r2SCAN meta-GGA run on AlCu42Ni8Pa14 in P-6, no. 174 finished: √⟨v_F²⟩ = 0.79 10⁵ m/s